Computed values

Within PBEsol on HSE06 geometries, the mean line of the regular Al atoms inside the amorphous Al2O3 in a stack of Al2O3 on In-terminated InP(001) (remark: one small model of the interface; the frozen core made Al's shifts 12% off in test molecules) is found to have a standard deviation of the initial-state Al 2p core-level shift across atoms of 0.31 eV.